Computed values

* hydroxylated monoclinic HfO2(-111), with 2.3 terminal OH and 2.3 bridging OH per nm², then modified (OH replaced by F: 3.1 per nm²), recoil ejection of F from the surface, kick along the outward normal to the F atom, which has 2 F-Hf bonds to the surface and lies 1.11 Å below the highest atom, 1.31 nm² cell at 0 K, one trajectory after a recoil of 8.337 eV: r²SCAN molecular dynamics (remark: the fragment may still share charge with the slab where its flight was stopped) backward pull on the F atom 59.38 fs into the trajectory 0.41 eV/Å